First-principles data

Calculations on 3C-SiC (space group F-43m) with 1.56% of the Si atoms replaced by B (7.6×10²⁰ cm⁻³) (periodic array of neutral dopants, at the undoped r2SCAN lattice, no spin-orbit coupling) with HSE06 on r2SCAN geometries (remark: not checked against measurements) yield a valence band maximum relative to the Fermi level in the undoped crystal with the same hole density and a uniform neutralising background of 0.107 eV.

With r²SCAN, we obtain for GaAlAs2:Be (P-4m2, [Be] = 3.4×10²⁰ cm⁻³, 3.12% of Ga sites) (ordered alloy, periodic array of neutral dopants, at the undoped r2SCAN lattice, no spin-orbit coupling) (remark: not checked against measurements) an EV − EF of 0.119 eV and a conduction band edge energy measured from the Fermi level of 1.573 eV.

With TASK on r2SCAN geometries, we obtain for InSb (F-43m) with Zn on 1.56% of the In sites (2.3×10²⁰ cm⁻³) (periodic array of neutral dopants, at the undoped r2SCAN+rVV10 lattice, no spin-orbit coupling) (remark: not checked against measurements) an EV − EF of 0.132 eV and a conduction band edge energy measured from the Fermi level of 0.552 eV.

With LAK on r2SCAN geometries, we obtain for Sb-site-doped InSb (F-43m) with 4.5×10²⁰ Sn atoms per cm³ (3.12% of that sublattice) (periodic array of neutral dopants, at the undoped r2SCAN+rVV10 lattice, no spin-orbit coupling) (remark: not checked against measurements) a valence band maximum minus Fermi energy for the pristine crystal with an equal number of holes in the rigid-band picture of 0.198 eV and a g(EF) of the undoped host in the rigid-band model at equal hole concentration of 3.6e+21 per eV per cm³.

With r²SCAN, we obtain for cubic BN (F-43m) with Mg/(Mg+B) = 6.25% (5.3×10²¹ cm⁻³) (periodic array of neutral dopants, at the undoped r2SCAN lattice, no spin-orbit coupling) (remark: not checked against measurements) a valence band maximum minus Fermi energy for the pristine crystal with an equal number of holes in the rigid-band picture of 0.505 eV and a g(EF) of the undoped host in the rigid-band model at equal hole concentration of 1.6e+22 per eV per cm³.

With HSE06 on r2SCAN geometries, we obtain for F-43m BAs with [Ge_As] = 1.1×10²¹ cm⁻³ (3.12% of As sites) (periodic array of neutral dopants, at the undoped r2SCAN lattice, no spin-orbit coupling) (remark: not checked against measurements) a valence band maximum minus Fermi energy for the pristine crystal with an equal number of holes in the rigid-band picture of 0.385 eV and a g(EF) of the undoped host in the rigid-band model at equal hole concentration of 4.7e+21 per eV per cm³.

With r²SCAN, we obtain for GaAlAs2:C (P-4m2, [C] = 6.8×10²⁰ cm⁻³, 3.12% of As sites) (ordered alloy, periodic array of neutral dopants, at the undoped r2SCAN lattice, no spin-orbit coupling) (remark: not checked against measurements) a valence band maximum minus Fermi energy for the pristine crystal with an equal number of holes in the rigid-band picture of 0.186 eV and a g(EF) of the undoped host in the rigid-band model at equal hole concentration of 5.9e+21 per eV per cm³.

Calculations on GaAlAs2:Be (P-4m2, 12.5% of Ga sites, [Be] = 1.4×10²¹ cm⁻³) (ordered alloy, periodic array of neutral dopants, at the undoped r2SCAN lattice, no spin-orbit coupling) with HSE06 on r2SCAN geometries (remark: not checked against measurements) yield a valence band maximum minus Fermi energy for the pristine crystal with an equal number of holes in the rigid-band picture of 0.292 eV and a g(EF) of the undoped host in the rigid-band model at equal hole concentration of 7.4e+21 per eV per cm³.

With r²SCAN, we obtain for GaAlAs2:Mg (P-4m2, [Mg] = 6.8×10²⁰ cm⁻³, 6.25% of Ga sites) (ordered alloy, periodic array of neutral dopants, at the undoped r2SCAN lattice, no spin-orbit coupling) (remark: not checked against measurements) a valence band maximum minus Fermi energy for the pristine crystal with an equal number of holes in the rigid-band picture of 0.186 eV and a g(EF) of the undoped host in the rigid-band model at equal hole concentration of 5.9e+21 per eV per cm³.

Calculations on F-43m InAs with [Sn_As] = 1.1×10²¹ cm⁻³ (6.25% of As sites) (periodic array of neutral dopants, at the undoped r2SCAN+rVV10 lattice, no spin-orbit coupling) with LAK on r2SCAN geometries (remark: not checked against measurements; the band is ill-defined at some k-points) yield an EV − EF of 0.225 eV and a conduction band edge energy measured from the Fermi level of 0.671 eV.

With LAK on r2SCAN geometries, we obtain for As-site-doped AlAs (F-43m) with 6.8×10²⁰ Ge atoms per cm³ (3.12% of that sublattice) (periodic array of neutral dopants, at the undoped r2SCAN lattice, no spin-orbit coupling) (remark: not checked against measurements) a valence band maximum minus Fermi energy for the pristine crystal with an equal number of holes in the rigid-band picture of 0.146 eV and a g(EF) of the undoped host in the rigid-band model at equal hole concentration of 6.9e+21 per eV per cm³.

With r²SCAN, we obtain for P-site-doped GaP (F-43m) with 3.9×10²⁰ Si atoms per cm³ (1.56% of that sublattice) (periodic array of neutral dopants, at the undoped r2SCAN lattice, no spin-orbit coupling) (remark: not checked against measurements) a valence band maximum minus Fermi energy for the pristine crystal with an equal number of holes in the rigid-band picture of 0.137 eV and a g(EF) of the undoped host in the rigid-band model at equal hole concentration of 4.3e+21 per eV per cm³.